Crystal, Symmetry, Method, Result
ordered Cs₀.₇₅Na₀.₂₅O₂, I4̄2m, HSE06 hybrid DFT, theoretical min. direct gap 2.53 eV
BaZnBO₃F, P6̄, HSE06 hybrid DFT, theoretical min. direct gap 6.10 eV
Bi4GeSe7, P-3m1, HSE06 hybrid DFT, theoretical min. direct gap 0.90 eV; theoretical E_gap with SO coupling 0.27 eV
MnAs2O6, P-31m, HSE06 hybrid DFT, theoretical min. direct gap 3.76 eV
ZnAlPSe, R3m, HSE06 hybrid DFT, theoretical min. direct gap 3.16 eV; theoretical E_gap with SO coupling 2.81 eV
GaAg₂BO₄, I4̄, HSE06 hybrid DFT, theoretical min. direct gap 2.45 eV
Ag₂GeTe₂Se, Cmc2₁, r2SCAN+rVV10, theoretical min. direct gap 0.33 eV
CdIn2Se2S2, F-43m, r2SCAN meta-GGA, theoretical min. direct gap 1.27 eV
InAgSeS, I2₁2₁2₁, HSE06 hybrid DFT, theoretical min. direct gap 1.23 eV; theoretical E_gap with SO coupling 1.21 eV
Cs3InF6, Fm-3m, HSE06 hybrid DFT, theoretical min. direct gap 7.92 eV
HgCu₂GeTe₂S₂, Fmm2, HSE06 hybrid DFT, theoretical min. direct gap 0.55 eV; theoretical E_gap with SO coupling 0.37 eV
Hg2CdTe3, Cc, HSE06 hybrid DFT, theoretical min. direct gap 0.41 eV; theoretical E_gap with SO coupling 0.11 eV
GaCuTeS, Cc, HSEsol, theoretical min. direct gap 1.71 eV; theoretical E_gap with SO coupling 1.63 eV; mass per unit volume 5.49 g/cc; energy relative to the most stable decomposition products 38 meV atom⁻¹
InZnAsSe, Pmn2₁, HSE06 hybrid DFT, theoretical min. direct gap 1.09 eV; theoretical E_gap with SO coupling 1.03 eV
I₃Br, P1̄, HSE06 hybrid DFT, theoretical min. direct gap 2.33 eV; theoretical E_gap with SO coupling 2.01 eV
GaNaO₂, R3̄m, HSE06 hybrid DFT, theoretical min. direct gap 5.32 eV